crystal	case	method	remark	result
fcc-Ir bicrystal with interstitial C at the asymmetric Σ27 (1 -4 1)/(-11 -4 5) interface, 35.4° misorientation	MLIP stability rank 2/148 (rank 1 most stable), solute coverage 1.06 atoms/nm²	r2SCAN + Landauer transport	this method missed its lab check on pure metals' clean boundaries	change in specific resistance relative to the clean grain boundary 0.035 fΩ m²; ASR (area-specific resistance) 0.657 fΩ m²; R̄ (incident from (1 -4 1) grain) 57.6 %; R̄ (incident from (-11 -4 5) grain) 56.8 %; area-normalised Landauer conductance, G/A 0.8710 ×10¹⁵ S/m²
fcc Cu with Ti at its Σ27 (115)[1-10] symmetric tilt grain boundary	substituted for Cu, areal solute concentration 1.0 atoms/nm²	PBEsol + Landauer transport	the same calculation in r2SCAN missed its lab check on pure metals' clean boundaries; may depend on the cell's size; may not be converged; the boundary changed form in its last relaxation	change in specific resistance relative to the clean grain boundary 0.156 fΩ m²; ASR (area-specific resistance) 0.278 fΩ m²; mean electron reflectivity 23.9 %; area-normalised Landauer conductance, G/A 0.8613 ×10¹⁵ S/m²
NiAl bicrystal (CsCl structure type) with Ni atoms replaced by W at its Σ9 (221)[1-10] symmetric tilt boundary	solute concentration per unit boundary area: 4.06 nm⁻²	LAK + Landauer transport	the same calculation in r2SCAN missed its lab check on pure metals' clean boundaries; a lower structure may exist; may not be converged	change in specific resistance relative to the clean grain boundary 0.24 fΩ m²; ASR (area-specific resistance) 1.42 fΩ m²; mean electron reflectivity 60.1 %; area-normalised Landauer conductance, G/A 0.4230 ×10¹⁵ S/m²
Si-doped Σ17(530)[001] symmetric tilt grain boundary in bcc W	solute in interstitial positions, 1.14 per nm² of boundary area	PBEsol + Landauer transport	the same calculation in r2SCAN missed its lab check on pure metals' clean boundaries; may not be converged	change in specific resistance relative to the clean grain boundary -0.070 fΩ m²; ASR (area-specific resistance) 1.32 fΩ m²; mean electron reflectivity 55.0 %; area-normalised Landauer conductance, G/A 0.4158 ×10¹⁵ S/m²